First-principles data

With DFT (PBEsol), we obtain for TaNbMo2C2 (space group P3m1) an E_form of -0.41 eV/atom.
Calculations on Hf2Ti2PdCu (space group Cmmm) (1 + 1 superlattice) with MACE-MPA-0 (machine-learned potential) yield an E_form of -0.28 eV/atom.
With PET-OMat-S (machine-learned potential), we obtain for InAlPSb (space group P-4m2) an E_form of -0.21 eV/atom.
Calculations on HfZrNb2 (space group Cmm2) with optB86b-vdW (remark: doubtful: it includes the strain energy of another functional's geometry) yield an E_form of 0.08 eV/atom.
When RuSi2 (phase not stated) is measured, the formation enthalpy is -16 kcal/mol (298 K). Calculations on RuSi2 (space group P4/mmm) with r2SCAN meta-GGA yield an E_form of -0.40 eV/atom.
Calculations on Sn4S2Se5Te (space group P3m1) with HSE06+D3(BJ) (remark: doubtful: it includes the strain energy of another functional's geometry) yield an E_form of -0.41 eV/atom.
With DFT (PBEsol), we obtain for SiGeS4 (space group I-4) (1 + 1 superlattice) an E_form of -0.51 eV/atom.
Calculations on Lu2BiO2 (space group I4/mmm) with mBEEF (remark: doubtful: it includes the strain energy of another functional's geometry) yield an E_form of -2.78 eV/atom.
With r2SCAN meta-GGA, we obtain for Ta2WFe (space group P4/mmm) an E_form of -0.04 eV/atom.
With PET-MAD-S 1.6 (machine-learned potential), we obtain for InGa2AsPSb (space group Pmn21) (2 + 2 superlattice) an E_form of -0.32 eV/atom.
With DFT (PBEsol), we obtain for Sc2NiPd (space group P4/mmm) (1 + 1 superlattice) an E_form of -0.69 eV/atom.
Calculations on ZnSnTe2 (space group R-3m) (1 + 1 superlattice) with PET-OMat-S (machine-learned potential) yield an E_form of -0.24 eV/atom.
Calculations on Co2TeSeS2 (space group Pm) (1 + 1 superlattice) with r2SCAN meta-GGA (remark: doubtful: the cells may be in different spin or electronic states, so their differences needn't come from the stated change) yield an E_form of -0.27 eV/atom.
With r2SCAN meta-GGA, we obtain for NiCu3 (space group I4/mmm) an E_form of 0.02 eV/atom.
With OFR2, we obtain for Ti4Mn3Rh (space group P4/mmm) an E_form of -0.45 eV/atom.
With HSE06 hybrid DFT, we obtain for AgGaSeS (space group Pmm2) (1 + 1 superlattice) an E_form of -0.57 eV/atom.
Calculations on Ir4In3Pb3 (space group P2/m) (1 + 1 superlattice) with optB88-vdW yield an E_form of 0.27 eV/atom.
With MACE-MPA-0 (machine-learned potential), we obtain for yttrium platinum borocarbide (space group I4/mmm) an E_form of -0.61 eV/atom.
Calculations on Fe2KSe2 (space group I4/mmm) with DFT (PBEsol) yield an E_form of -0.49 eV/atom.
Calculations on MoPdNi2Ge2 (space group P4mm) with optB88-vdW (remark: doubtful: it includes the strain energy of another functional's geometry) yield an E_form of -0.14 eV/atom.
With HSE06 hybrid DFT, we obtain for CoSnPb (space group P4/mbm) (1 + 1 superlattice) (remark: doubtful: it includes the strain energy of another functional's geometry) an E_form of 0.37 eV/atom.
With WC, we obtain for YSeS (space group Pmmm) (1 + 1 superlattice) (remark: doubtful: it includes the strain energy of another functional's geometry) an E_form of -1.78 eV/atom.
Calculations on HfTiW4N2 (space group P21/m) (2 + 2 superlattice) with DFT (PBEsol) yield an E_form of -0.84 eV/atom.
Calculations on HfBiSb (space group P4/nmm) (1 + 1 superlattice) with vdW-DF-cx (remark: doubtful: it includes the strain energy of another functional's geometry) yield an E_form of -0.20 eV/atom.